Simulation summary

[DFT-PBEsol] In4AlP4As (I-4m2), (100) surface, 8.3 Å film: ionisation energy = 5.14 eV
[r²SCAN+SOC] Y2IrPt3Al4 (No. 115), Sn_Al (site 1 of 3), 1 in 16: density of electronic states g(E) within roughly 0.4 eV on either side of the Fermi level = 0.477 states/eV per atom
[DFT (r2SCAN)] Ba2SrCa (No. 99), Ba_Ca^0, 32-atom cell, from the pure elements: defect formation enthalpy ΔH_f = 0.05 eV
[HISS] V5S4 (No. 87), (1 0 1)-oriented surface, 8.8 Å film: workfunction = 3.71 eV